Simulation summary

rVV10 gives ZnGeO2 (P4/nmm) a lowest optical phonon at the zone centre (negative if imaginary) of -110.1 cm⁻¹. CHGNet 0.3.0 (machine-learned potential) gives MnCuF4 (Cmmm) a volume of 12.6 Å³ per atom. PET-MAD-S 1.6 (machine-learned potential) gives CsPt2Se3 (R-3m) (under 4 GPa) a volume of 25.5 Å³ per atom. GGA-PBEsol gives MgZnSiO4 (Imma) (-1.6% biaxial strain parallel to (001)) an energy relative to the unstrained cell of 3.625 meV/atom and a mean in-plane stress, positive in tension of -3.537 GPa.